Simulation summary

- α-AlF$_{3}$(01$\bar{1}$2) + 1 AlF$_{3}$, reaction Al(C2H5)2* + F* + Zn(C2H5)2(g) → Al(C2H5)3* + ZnF(C2H5)(g) at the added Al atom (originally bonded to 5 F), 1.92 nm² slab cell: r2SCAN+rVV10 (remark: not checked against measurements; a state may be metastable) reaction energy for uptake of the ligand 1.72 eV
- clean w-ZnO(10$\bar{1}$0), reaction ZnCl2(N2H4)* + N2H4(g) → ZnCl2(N2H4)2* at a top Zn atom (originally bonded to 3 O), 1.34 nm² slab cell: rev-vdW-DF2//r2SCAN+rVV10 (remark: not checked against measurements; a state may be metastable; the last uptake includes an O atom's return to its site) reaction energy for uptake of the ligand -0.84 eV